{"formula": "(001)-oriented orthorhombic CuCrZrS₄ surface", "sg": "Imma", "case": "terminated by 2 S, with 2 Zr beneath, from the bulk band edges", "xc": "DFT-r2SCAN", "conduction band minimum below the vacuum level [eV]": 5.1}